Calculated properties

Q: What does r2SCAN+rVV10 give for the reaction H2O(g) → OH* + H* (dissociative adsorption) at the two atoms of one dimer (bare Ge and bare Ge) on clean Ge(001) 2×1 (surface supercell of 2.56 nm²)?
A: The interatomic distance of the newly created O-Ge bond in the reaction product is 1.80 Å and the interatomic distance of the newly created H-Ge bond in the reaction product is 1.54 Å.